HgBe3Te4 [P63mc], (11-20) surface by DFT-r2SCAN → surface formation energy 0.25 J m-2
Ir5Au2Ga5 [P4mm], (001) surface by DFT-r2SCAN → surface formation energy 0.96 J m-2
Rb₆PtTe₂ [Immm], (0 1 0)-oriented surface by r2SCAN+rVV10 → surface formation energy 0.26 J m-2
NiSi2 [Fm-3m], (110) surface, no spin by DFT-r2SCAN → surface formation energy 1.22 J m-2
LiMg2AlF8 [P-421m], (110) surface by DFT-r2SCAN → surface formation energy 0.76 J m-2
NaMnZnIn₁₄As₁₆ [C2], (1 0 1̄)-oriented surface by DFT-r2SCAN → surface formation energy 0.52 J m-2
VNiPt [Imm2], (1 1 0)-oriented surface, non-spin-polarized by DFT-r2SCAN → surface formation energy 2.25 J m-2
Ni₄Zn₃Ge [Im3̄m], (2 1 1)-oriented surface, non-spin-polarized by DFT-r2SCAN → surface formation energy 1.60 J m-2